Within r2SCAN+rVV10, a surface O atom (bonded to 2 Sn, and to Ga of the adsorbate; 0.7 Å below the adsorbate-free surface's top heavy atom) beside the adsorbed product of the step O-H* + GaEt3 → O-GaEt2* + C2H6 on hydroxylated rutile SnO2(110) with 4.7 terminal and 4.7 bridging OH per nm² (coverage = 0.78/nm2) (remark: the product may have lower forms) is found to have a smallest bonded O–Sn distance of 2.05 angstrom, a largest bond length d(O–Sn) of 2.06 angstrom and an O(surface)-Ga(adsorbate) bond distance of 1.95 angstrom.